Simulation summary

crystal  symmetry  method  AFQMC correction to the cohesive energy [eV per atom]
tetragonal CsAuBr3 perovskite  I4/mmm  AFQMC on cohesion (against r2SCAN+rVV10)  -0.12